Simulation summary

Compound; Symmetry; experiment; Theory; Density [g/cm³]; Energy above competing phases [meV/atom]; Cohesive energy [eV/atom]
beryllium difluoride; I4132; "BeF2 (amorphous, vitreous): density 2 g/cm³; BeF2 (phase not stated): cohesive energy 5.187 eV per atom"; r2SCAN; 1.11; 104; 5.25